Task: estimate the ωB97M-V//r2SCAN+rVV10 with a CCSD(T) cluster correction result for the reaction SiHCl3(g) + H* → SiHCl2* + HCl(g) (exchange with a surface group; the two bonds swap partners) at a surface Si atom on H-terminated Si(110) (1.25 nm² cell) (remark: not checked against measurements).
Answer: ΔE<sub>ads</sub> before reaction (negative if bound) -0.32 eV, reaction energy ΔE, separated reactants → separated products 0.75 eV, ΔE<sub>rxn</sub> from the separated reactants to the adsorbed products, prior to desorption 0.52 eV and energy needed to release the adsorbed product into the gas phase 0.23 eV

Q: What does HSE06-D3(BJ)//r2SCAN+rVV10 give for the reaction OH* + MeSO3H → O3SMe* + H2O (surface group's replacement) on amorphous SiO<sub>2</sub> surface bearing 4.1 OH groups per nm² (1.45 nm² cell) (remark: not checked against measurements; one patch of a glass that a learned potential made)?
A: The ΔE<sub>ads</sub> before reaction (negative if bound) is -1.21 eV, the reaction energy ΔE, separated reactants → separated products is -0.48 eV, the reaction energy ΔE, separated reactants → separated products, at the most favorable site found is -0.54 eV, the ΔE<sub>rxn</sub> from the separated reactants to the adsorbed products, prior to desorption is -1.02 eV and the energy needed to release the adsorbed product into the gas phase is 0.54 eV.

Q: What does r2SCAN+rVV10 give for the etch step CCl4(g) → CCl2 (near the surface, with no covalent bond to it) + Cl (on 1 Ge) + Cl (on 1 Si) (CCl4 breaking its C-Cl bond) on bare Si0.5Ge0.5(100), with buckled dimers (p(2×2)) (1.22 nm² cell) (remark: not checked against measurements; one random arrangement of the alloy)?
A: The energy of adsorption before reaction (negative = favourable) is -0.49 eV and the E(product) − E(separated reactants) is -1.78 eV.

Q: What does r2SCAN+rVV10 give for the reaction SiH2Cl2 → SiH2Cl* + Cl* (dissociative adsorption) on clean (110) surface of Mo (1.12 nm² cell) (remark: not checked against measurements)?
A: The ΔE<sub>ads</sub> before reaction (negative if bound) is -2.87 eV and the energy of the product relative to the separated reactants is -3.90 eV.

Task: estimate the r2SCAN+rVV10 result for the reaction O-H* + RuCp2 → O-Ru(C5H5)* + CpH (first ligand exchange) on hydroxylated monoclinic HfO2(-111), with 2.3 terminal OH and 2.3 bridging OH per nm² (1.31 nm² cell) (remark: not checked against measurements; the reference surface relaxed to a lower form).
Answer: ΔE<sub>ads</sub> before reaction (negative if bound) -0.80 eV, reaction energy ΔE, separated reactants → separated products 2.17 eV, reaction energy ΔE, separated reactants → separated products, at the most favorable site found 0.76 eV, ΔE<sub>rxn</sub> from the separated reactants to the adsorbed products, prior to desorption 0.55 eV and energy needed to release the adsorbed product into the gas phase 1.62 eV

Task: estimate the rev-vdW-DF2//r2SCAN+rVV10 result for the reaction Ge-H* + AlMe3 → Ge-AlMe2* + CH4 (ligand exchange on a hydrogen-ended surface) on Ge(100)-(2×1) with H-Ge-Ge-H surface dimers (1.28 nm² cell) (remark: not checked against measurements).
Answer: ΔE<sub>ads</sub> before reaction (negative if bound) -0.51 eV, reaction energy ΔE, separated reactants → separated products -0.97 eV, ΔE<sub>rxn</sub> from the separated reactants to the adsorbed products, prior to desorption -1.13 eV and energy needed to release the adsorbed product into the gas phase 0.17 eV

Q: What does HSE06-D3(BJ)//r2SCAN+rVV10 with a ωB97M-V cluster correction give for the etch step (*C)3SiF + H(g) → (*C)2SiHF + *C• (H• breaking the Si-C back bond, from the Si side) on F-covered 4H-SiC(0001) with one adatom bound to each topmost Si (0.98 nm² cell) (remark: not checked against measurements; on the hexagonally stacked one of this polytype's two terraces)?
A: The energy of adsorption before reaction (negative = favourable) is -0.01 eV and the E(product) − E(separated reactants) is 0.98 eV.

Q: What does r2SCAN+rVV10 give for the reaction O-H* + AlCl3 → O-AlCl2* + HCl (first ligand exchange) on hydroxylated α-Al<sub>2</sub>O<sub>3</sub>(0001) with 15.3 bridging OH/nm² (1.37 nm² cell) (remark: not checked against measurements)?
A: The ΔE<sub>ads</sub> before reaction (negative if bound) is -2.99 eV, the reaction energy ΔE, separated reactants → separated products is -1.60 eV, the reaction energy ΔE, separated reactants → separated products, at the most favorable site found is -1.84 eV, the ΔE<sub>rxn</sub> from the separated reactants to the adsorbed products, prior to desorption is -2.17 eV and the energy needed to release the adsorbed product into the gas phase is 0.57 eV.